First-principles data

Formula & Symmetry & System & Functional & Result \\
\hline
rhombohedral F6 Mo1 P1 & R$\bar{3}$ & - & r2SCAN50 & maximum site-projected spin moment 2.668 Bohr magnetons; median optical transition energy E$_{med}$ 14.15 eV \\
NO2 & P-1 & at 3 GPa & LDA & hole effective mass m$_{h}$* harmonically averaged over directions 1.122 m_0 \\
C40 vanadium disilicide & - & +1% biaxial strain in the (11-20) plane, other dimensions held & r²SCAN & ⟨d$_{NN}$⟩ 2.493 angstrom; minimum first-shell coordination distance d$_{min}$ of V 2.510 angstrom; first-shell V bond distance (max.) 2.680 angstrom \\
orthorhombic Hf1 Nb1 S8 Zr2 & C222 & - & PBEsol & formation enthalpy -1.31 eV/atom \\
orthorhombic Ag3 Au1 La2 & Pmm2 & - & BEEF-vdW & formation enthalpy -0.44 eV/atom \\
trigonal Pt4 S3 Se7 V1 & P3m1 & - & r²SCAN & calculated electronic band gap 0.00 eV \\
tetragonal Fe1 La2 O4 & I4/mmm & - & r²SCAN & cell volume per atom 13.6 A^3/atom \\
hexagonal As1 C2 Hg1 Nb4 & P$\bar{6}$m2 & - & BEEF-vdW & formation enthalpy -0.49 eV/atom \\
hexagonal In1 Mo3 O9 & P6mm & +3.6% uniaxial strain along [0001] & r²SCAN & average DOS within approximately ±0.4 eV of the Fermi level 0.199 states/eV per atom; spin polarization around the Fermi energy 71.80 %; maximum site-projected spin moment 0.323 Bohr magnetons; elastic strain energy 3.033 meV per atom; uniaxial stress σ (positive in tension) 1.929 GPa \\
monoclinic Ge4 Ni1 Pt7 & C2/m & on the lattice of Co7NiGe4 & r²SCAN & average DOS within approximately ±0.4 eV of the Fermi level 0.416 states/eV per atom \\
orthorhombic Ag3 F7 Fe1 & Cmmm & +5.4% shear strain between [100] and [001] & r²SCAN & ⟨d$_{NN}$⟩ 2.069 angstrom; minimum first-shell coordination distance d$_{min}$ of Fe 1.919 angstrom; first-shell Fe bond distance (max.) 1.952 angstrom \\
trigonal H6 In1 Mn1 V1 & P312 & - & PBEsol & net magnetization 0.11 μB per atom \\
monoclinic In4 Sb2 Se9 & Cm & - & HSE06+D3(BJ) & calculated direct gap E$_{g}$,dir 1.137 eV \\
rhombohedral Ca1 Fe1 O6 Sc2 & R$\bar{3}$ & - & HSEsol & calculated electronic band gap 2.87 eV \\
monoclinic Bi4 S1 Se1 Te4 & P2/m & -0.75% uniaxial strain along [010] & r2SCAN+D3(BJ) & elastic strain energy 0.359 meV per atom; uniaxial stress σ (positive in tension) -0.453 GPa \\
rhombohedral Au1 F6 Sb1 & R$\bar{3}$ & - & TM & calculated direct gap E$_{g}$,dir 0.348 eV \\